{"compound": "HfInCuSe2S", "space_group": "#63", "method": "r2SCAN", "strongest infrared line [cm-1]": 97, "strongest infrared line's intensity [km/mol]": 679, "total infrared intensity [km/mol]": 2549, "highest polar longitudinal frequency [cm-1]": 288}
{"compound": "V2MnBaLi2O8", "space_group": "#147", "method": "r2SCAN+U and HSE06", "strongest infrared line [cm-1]": 784, "strongest infrared line's intensity [km/mol]": 4531, "total infrared intensity [km/mol]": 9474, "highest polar longitudinal frequency [cm-1]": 936}
{"compound": "PdBa2F6", "space_group": "#64", "method": "r2SCAN", "strongest infrared line [cm-1]": 268, "strongest infrared line's intensity [km/mol]": 341, "total infrared intensity [km/mol]": 1888, "highest polar longitudinal frequency [cm-1]": 563}
{"compound": "AlBiO4", "space_group": "#65", "method": "r2SCAN", "strongest infrared line [cm-1]": 414, "strongest infrared line's intensity [km/mol]": 1702, "total infrared intensity [km/mol]": 5117, "highest polar longitudinal frequency [cm-1]": 754}
{"compound": "InYBa2S5", "space_group": "#36", "method": "r2SCAN+rVV10 and r2SCAN", "strongest infrared line [cm-1]": 180, "strongest infrared line's intensity [km/mol]": 686, "total infrared intensity [km/mol]": 3538, "highest polar longitudinal frequency [cm-1]": 359}
{"compound": "HoO2H2Cl", "space_group": "#11", "method": "r2SCAN+rVV10 and r2SCAN", "strongest infrared line [cm-1]": 3698, "strongest infrared line's intensity [km/mol]": 811, "total infrared intensity [km/mol]": 2998, "highest polar longitudinal frequency [cm-1]": 3721}
{"compound": "VYO3", "space_group": "#15", "method": "r2SCAN+U and HSE06", "strongest infrared line [cm-1]": 405, "strongest infrared line's intensity [km/mol]": 609, "total infrared intensity [km/mol]": 5007, "highest polar longitudinal frequency [cm-1]": 738}
{"compound": "příbramite (copper antimony diselenide)", "space_group": "#62", "method": "r2SCAN+rVV10 and r2SCAN", "strongest infrared line [cm-1]": 141, "strongest infrared line's intensity [km/mol]": 390, "total infrared intensity [km/mol]": 851, "highest polar longitudinal frequency [cm-1]": 225}
{"compound": "α-zinc metaphosphate", "method": "r2SCAN", "strongest infrared line [cm-1]": 885, "strongest infrared line's intensity [km/mol]": 1509, "total infrared intensity [km/mol]": 6690, "highest polar longitudinal frequency [cm-1]": 1339}
{"compound": "KN5", "space_group": "Pnma", "method": "r2SCAN", "strongest infrared line [cm-1]": 157, "strongest infrared line's intensity [km/mol]": 58.5, "total infrared intensity [km/mol]": 229, "highest polar longitudinal frequency [cm-1]": 1258}
{"compound": "WTeO6", "space_group": "#148", "method": "r2SCAN", "strongest infrared line [cm-1]": 707, "strongest infrared line's intensity [km/mol]": 5068, "total infrared intensity [km/mol]": 14651, "highest polar longitudinal frequency [cm-1]": 922}
{"compound": "Cs2MnP2Se6", "space_group": "P21/c", "method": "r2SCAN+rVV10 and PBEsol+U", "strongest infrared line [cm-1]": 471, "strongest infrared line's intensity [km/mol]": 631, "total infrared intensity [km/mol]": 1731, "highest polar longitudinal frequency [cm-1]": 491}
{"compound": "Ag2BaTe2", "space_group": "#62", "method": "r2SCAN+rVV10 and r2SCAN", "strongest infrared line [cm-1]": 112, "strongest infrared line's intensity [km/mol]": 174, "total infrared intensity [km/mol]": 544, "highest polar longitudinal frequency [cm-1]": 143}
{"compound": "BaSnF6", "space_group": "R-3", "method": "r2SCAN", "strongest infrared line [cm-1]": 531, "strongest infrared line's intensity [km/mol]": 605, "total infrared intensity [km/mol]": 1663, "highest polar longitudinal frequency [cm-1]": 602}
{"compound": "Er2Cu2O5", "space_group": "Pna21", "method": "r2SCAN and HSE06", "strongest infrared line [cm-1]": 421, "strongest infrared line's intensity [km/mol]": 1379, "total infrared intensity [km/mol]": 5552, "highest polar longitudinal frequency [cm-1]": 647}
{"compound": "In2FeO4", "space_group": "#141", "method": "r2SCAN+U and PBEsol+U", "strongest infrared line [cm-1]": 344, "strongest infrared line's intensity [km/mol]": 2464, "total infrared intensity [km/mol]": 4663, "highest polar longitudinal frequency [cm-1]": 571}
{"compound": "YNMO", "space_group": "#14", "method": "r2SCAN+U and HSE06", "strongest infrared line [cm-1]": 460, "strongest infrared line's intensity [km/mol]": 1168, "total infrared intensity [km/mol]": 8807, "highest polar longitudinal frequency [cm-1]": 697}
{"compound": "AgBaBSe3", "space_group": "#12", "method": "r2SCAN+rVV10 and r2SCAN", "strongest infrared line [cm-1]": 737, "strongest infrared line's intensity [km/mol]": 817, "total infrared intensity [km/mol]": 1841, "highest polar longitudinal frequency [cm-1]": 766}
{"compound": "YAgS2O8", "space_group": "#11", "method": "r2SCAN", "strongest infrared line [cm-1]": 1173, "strongest infrared line's intensity [km/mol]": 1485, "total infrared intensity [km/mol]": 7835, "highest polar longitudinal frequency [cm-1]": 1280}
{"compound": "Y2GeRuO8", "space_group": "#5", "method": "r2SCAN and HSE06", "strongest infrared line [cm-1]": 641, "strongest infrared line's intensity [km/mol]": 1635, "total infrared intensity [km/mol]": 11611, "highest polar longitudinal frequency [cm-1]": 824}
{"compound": "sillenite bismuth silicon oxide", "method": "r2SCAN", "strongest infrared line [cm-1]": 316, "strongest infrared line's intensity [km/mol]": 7453, "total infrared intensity [km/mol]": 34233, "highest polar longitudinal frequency [cm-1]": 848}
{"compound": "AlSiO3", "space_group": "P-31m", "method": "r2SCAN", "strongest infrared line [cm-1]": 807, "strongest infrared line's intensity [km/mol]": 1499, "total infrared intensity [km/mol]": 4010, "highest polar longitudinal frequency [cm-1]": 997}
{"compound": "GaNa3S3", "space_group": "#14", "method": "r2SCAN", "strongest infrared line [cm-1]": 370, "strongest infrared line's intensity [km/mol]": 300, "total infrared intensity [km/mol]": 1721, "highest polar longitudinal frequency [cm-1]": 410}
{"compound": "MoInMnF6", "space_group": "#163", "method": "r2SCAN+U and HSE06", "strongest infrared line [cm-1]": 420, "strongest infrared line's intensity [km/mol]": 794, "total infrared intensity [km/mol]": 2425, "highest polar longitudinal frequency [cm-1]": 504}
{"compound": "CrCoMgS4", "space_group": "#74", "method": "r2SCAN and HSE06", "strongest infrared line [cm-1]": 331, "strongest infrared line's intensity [km/mol]": 371, "total infrared intensity [km/mol]": 1663, "highest polar longitudinal frequency [cm-1]": 418}
{"compound": "CaBaSe2", "space_group": "#166", "method": "r2SCAN+rVV10 and r2SCAN", "strongest infrared line [cm-1]": 158, "strongest infrared line's intensity [km/mol]": 590, "total infrared intensity [km/mol]": 991, "highest polar longitudinal frequency [cm-1]": 243}
{"compound": "Ca3Cu3As4O16", "space_group": "#14", "method": "r2SCAN and HSE06", "strongest infrared line [cm-1]": 792, "strongest infrared line's intensity [km/mol]": 964, "total infrared intensity [km/mol]": 14082, "highest polar longitudinal frequency [cm-1]": 936}
{"compound": "Ag2HfS3", "space_group": "Cmce", "method": "r2SCAN", "strongest infrared line [cm-1]": 190, "strongest infrared line's intensity [km/mol]": 825, "total infrared intensity [km/mol]": 3021, "highest polar longitudinal frequency [cm-1]": 340}
{"compound": "antipolar orthorhombic zirconium dioxide", "experiment": "ZrO2 (fluorite, Fm-3m): zone-centre LO phonon = 680 cm⁻¹", "method": "r2SCAN", "strongest infrared line [cm-1]": 362, "strongest infrared line's intensity [km/mol]": 573, "total infrared intensity [km/mol]": 3799, "highest polar longitudinal frequency [cm-1]": 787}
{"compound": "Ge2O3", "space_group": "#148", "method": "r2SCAN+rVV10 and r2SCAN", "strongest infrared line [cm-1]": 470, "strongest infrared line's intensity [km/mol]": 1904, "total infrared intensity [km/mol]": 4114, "highest polar longitudinal frequency [cm-1]": 736}
{"compound": "silica", "space_group": "#9", "method": "r2SCAN", "strongest infrared line [cm-1]": 1105, "strongest infrared line's intensity [km/mol]": 460, "total infrared intensity [km/mol]": 2491, "highest polar longitudinal frequency [cm-1]": 1277}
{"compound": "Ba2HfSe2S2", "space_group": "I4/mmm", "method": "r2SCAN+rVV10 and r2SCAN", "strongest infrared line [cm-1]": 355, "strongest infrared line's intensity [km/mol]": 1947, "total infrared intensity [km/mol]": 4315, "highest polar longitudinal frequency [cm-1]": 413}